DFT results

Within HSE06+D3, C4H5BrN2O in P-1 (-2% biaxial strain in the (001) plane) is found to have an a-axis lattice constant of 6.015 Å, a unit-cell edge length b of 6.902 Å, a length of lattice vector c of 7.774 Å, a crystal density of 2.033 g/cm3, an avg. NN distance rNN of 1.224 Å and a smallest first-neighbour distance of carbon of 1.087 Å.
Within r²SCAN, Hf5ZrSn2Ge in Amm2 (+2.4% uniaxial strain along [010]) is found to have an a-axis lattice constant of 3.772 Å, a unit-cell edge length b of 13.48 Å, a length of lattice vector c of 7.580 Å, a crystal density of 11.14 g/cm3, an avg. NN distance rNN of 2.838 Å and a smallest first-neighbour distance of zirconium of 2.695 Å.
Pb2 Se3 Sn2 Te1 in Amm2 was studied in r2SCAN+rVV10, where its a-axis lattice constant equals 8.771 Å, its unit-cell edge length b equals 4.328 Å, its length of lattice vector c equals 12.06 Å, its crystal density equals 7.372 g/cm3 and its avg. NN distance rNN equals 2.814 Å.
Al1 Ga3 Se3 Te1 in P3m1 (at 1 GPa) was studied in HSE06+D3, where its a-axis lattice constant equals 3.814 Å, its length of lattice vector c equals 32.38 Å, its crystal density equals 4.892 g/cm3, its avg. NN distance rNN equals 2.477 Å, its smallest first-neighbour distance of aluminum equals 2.458 Å and its longest Al–X distance (X = first-shell neighbor) equals 2.594 Å.